Relaxed structures from a DFT study of a Si dangling bond (backed by three Si, a centre of the Pb family) near the interface of SiO2 on Si0.75Ge0.25(110) strained to Si

They can include metastable forms and reference structures, such as a clean host or a free molecule. Learned potentials proposed many of the starting structures, and made any amorphous part.

A reaction's end (Ge24H6O73Si128), relaxed in HSE06:
231
Lattice="10.8886 0 0 0 11.5491 0 -0.1192 0.8476 31.2664" pbc="T T T"
Si 1.5 0.324 0.641
Si 1.511 4.099 0.552
Si 7.969 6.084 0.635
Si 7.937 2.17 0.651
Si 2.864 6.043 0.683
Si 1.468 7.906 0.666
Si 2.731 9.885 0.726
Si 2.902 2.208 0.787
Si 6.688 4.142 0.849
Si 8.066 9.943 0.811
Si 6.63 0.227 0.865
Si 6.712 8.038 0.85
Si 0.005 0.308 2.516
Si 9.499 2.207 2.467
Si 0.02 4.126 2.46
Si 9.496 6.027 2.468
Ge 0.015 7.954 2.58
Si 9.541 9.93 2.619
Si 4.028 6.051 2.717
Si 3.993 9.91 2.709
Si 5.349 0.253 2.794
Si 4.051 2.186 2.797
Ge 5.407 4.129 2.823
Ge 5.396 7.997 2.803
Si 1.238 0.273 4.547
Si 8.163 2.196 4.469
Si 1.286 4.165 4.49
Si 8.206 6.046 4.497
Si 6.788 0.294 4.622
Si 2.669 6.05 4.606
Si 1.301 7.945 4.617
Ge 2.646 9.905 4.646
Ge 8.187 9.907 4.602
Ge 2.613 2.203 4.65
Si 6.864 4.133 4.668
Si 6.829 7.946 4.677
Si 10.853 0.245 6.511
Ge 9.469 2.17 6.48
Ge -0.018 4.153 6.495
Si 4.085 6.044 6.503
Si 9.501 6.092 6.465
Si 5.463 0.259 6.563
Ge 4.08 2.21 6.593
Si 5.474 4.147 6.558
Si -0.024 7.982 6.553
Si 5.438 7.972 6.572
Si 4.088 9.9 6.567
Si 9.515 9.891 6.58
Ge 8.128 6.063 8.422
Ge 1.351 0.267 8.468
Si 6.795 0.266 8.491
Si 2.705 2.223 8.533
Si 8.128 2.19 8.466
Si 1.339 4.107 8.48
Si 6.778 4.102 8.492
Ge 2.721 6.052 8.472
Si 1.342 7.999 8.475
Si 6.753 8.008 8.523
Si 2.745 9.873 8.502
Si 8.149 9.899 8.495
Si 9.493 2.188 10.387
Si -0.006 4.084 10.408
Si 4.083 6.089 10.427
Ge 9.551 6.063 10.397
Si 0.025 8.022 10.429
Si 9.519 9.9 10.407
Si -0.031 11.82 10.431
Ge 5.405 11.818 10.443
Si 4.01 2.204 10.467
Ge 5.419 4.124 10.455
Si 5.439 7.987 10.477
Si 4.043 9.858 10.466
Si 8.138 2.192 12.312
Si 1.326 4.099 12.348
Si 1.358 11.799 12.341
Si 2.683 2.185 12.399
Si 6.786 4.093 12.407
Ge 2.683 6.064 12.351
Ge 8.142 6.05 12.385
Si 1.312 8.023 12.405
Si 6.753 7.993 12.433
Si 2.718 9.898 12.411
Ge 8.163 9.907 12.376
Si 6.777 11.839 12.397
Ge 9.559 2.202 14.22
Si 4.049 2.163 14.314
Si 5.428 4.05 14.321
Si 0.025 4.15 14.298
Ge 4.118 6.067 14.331
Si 9.532 6.057 14.315
Si -0.05 7.992 14.335
Ge 0.049 11.771 14.335
Si 5.43 11.835 14.323
Si 5.429 8.044 14.386
Si 4.04 9.93 14.382
Si 9.478 9.88 14.367
Si 1.486 4.052 16.147
Ge 8.261 2.145 16.242
Si 6.802 4.026 16.212
Ge 8.064 6.045 16.202
Si 2.647 6.053 16.199
Si 2.875 2.168 16.336
Ge 1.263 8.012 16.348
Si 8.069 9.92 16.254
Si 6.739 11.837 16.275
Si 1.396 11.878 16.316
Si 6.69 8.025 16.379
Si 2.717 9.936 16.365
Si 0.208 4.193 18.049
H 5.019 5.212 18.009
Si 9.511 5.916 18.047
Si 3.873 6.256 18.146
Si 9.728 2.301 18.155
Si 5.561 3.642 18.166
Si 9.402 9.985 18.158
Si 0.002 11.796 18.227
Si 5.403 11.959 18.219
Si 10.631 7.972 18.254
Si 5.291 8.08 18.362
Si 4.008 10.089 18.363
Si 3.834 2.179 18.527
O 8.587 5.44 19.336
O 8.753 2.696 19.423
O 6.451 3.895 19.513
O 1.027 4.366 19.483
O 8.507 10.164 19.533
O 6.412 11.791 19.522
O 3.158 5.911 19.55
O 0.849 11.58 19.617
O 6.059 7.692 19.784
O 3.134 10.305 19.751
Si 8.012 4.045 19.921
Si 1.925 5.323 20.424
Si 7.398 10.908 20.436
Si 0.305 7.935 20.521
Si 1.78 10.671 20.574
O 1.079 6.577 20.977
O 1.101 9.264 20.979
H 9.887 7.947 21.202
Si 6.102 8.219 21.312
O 6.628 9.744 21.258
O 8.238 4.106 21.49
O 8.062 11.915 21.509
O 2.499 4.514 21.677
O 4.632 8.235 22.003
O 1.949 11.473 21.954
O 6.996 7.248 22.269
O 3.086 2.104 22.599
O 4.948 3.975 22.576
Si 3.355 3.686 22.739
Si 8.707 4.595 22.935
Si 7.694 0.834 23.009
O 6.603 2.013 23.035
O 9.168 6.154 22.985
Si 2.072 0.985 23.161
O 9.946 3.714 23.445
Si 8.103 7.28 23.471
O 0.697 1.695 23.637
Si 6.076 3.417 23.609
Si 4.456 8.349 23.609
O 8.43 8.869 23.652
O 9.029 1.267 23.779
O 7.354 4.387 23.818
O 7.016 11.155 23.775
O 3.232 9.307 23.985
Si 10.199 2.291 24.178
O 4.106 6.882 24.215
O 5.842 8.909 24.244
O 2.936 4.065 24.265
Si 7.241 9.71 24.407
O 2.669 11.787 24.471
H 0.401 9.186 24.832
O 0.802 10.054 24.839
O 7.846 6.854 25.035
Si 2.396 10.274 24.978
O 5.335 3.284 25.05
Si 3.889 3.812 25.558
Si 3.604 6.711 25.749
O 10.113 2.545 25.783
O 2.003 6.971 25.861
O 7.606 9.931 25.963
O 10.294 7.157 26.137
O 9.068 4.89 26.337
O 3.998 5.246 26.306
Si 8.813 6.483 26.283
O 3.252 2.702 26.523
O 2.883 10.033 26.508
H 6.678 12.263 26.473
O 4.372 7.851 26.582
Si 0.808 7.046 26.943
Si 9.466 3.451 26.956
Si 6.783 10.898 26.986
O 5.327 10.273 27.188
Si 4.085 9.279 27.284
O 8.14 2.813 27.643
O 8.13 7.042 27.632
O 1.391 1.316 27.819
O 0.891 5.779 27.911
O 1.007 8.32 27.9
Si 2.659 2.297 27.955
O 10.491 3.606 28.201
O 7.501 10.897 28.432
O 9.884 12.039 28.572
O 2.183 3.644 28.721
O 9.693 9.443 28.734
O 3.762 1.515 28.844
Si 0.802 4.475 28.83
O 3.871 8.892 28.844
O 7.392 4.965 28.939
Si 7.468 3.369 29.009
Si 7.43 6.561 28.999
Si 0.555 12.131 28.984
O 5.947 2.859 29.101
O 5.924 7.15 29.091
Si 0.366 9.196 29.076
O 1.125 10.623 29.148
Si 8.942 10.829 29.102
Si 4.811 2.085 29.93
Si 4.771 7.995 29.854
O 8.319 2.932 30.328
O 8.316 6.993 30.297
O 0.676 1.331 30.415
O 0.56 4.865 30.38
O 0.491 8.527 30.537
O 3.782 6.995 30.659
O 8.842 10.92 30.704
O 5.519 0.926 30.802
O 3.996 3.063 30.927
O 5.518 9.002 30.87
H 3.562 10.752 30.858
H 5.59 5.031 31.003
